DFT results

According to HSE06, the (111) surface of Cu2ZnSiSe2S2 (Fmm2) (ending in half a plane of Zn over S, from the bulk band edges) has a CBM depth below vacuum of 4.0 eV.